Computed values

crystal & space group & system & theory & remark & result \\
\hline
the reaction Al(C2H5)3* → Al(C2H5)2* + C2H5* on Al/Ni-terminated NiAl(110) precovered with 6.4 Cl per nm² & - & 0.94 nm² cell & optB88-vdW//rev-vdW-DF2 & the same calculation in rev-vdW-DF2 missed its lab check on clean surfaces' barriers; the layer rearranges into a higher form than its reference, and a lower one may exist; the search may have missed a lower arrangement of the layer & apparent activation barrier, referenced to the gas-phase reactant -0.74 eV \\
monoclinic ZrO2 & P21/c & vacancy of Zr, net spin 1 μB at charge -3 and 0 μB at charge -4 & r2SCAN & one charge is never the lowest (negative U); this method missed its lab check & charge-state transition level (3-/4-) referenced to the VBM 1.06 eV; charge-state transition level (3-/4-) under the CBM 3.10 eV \\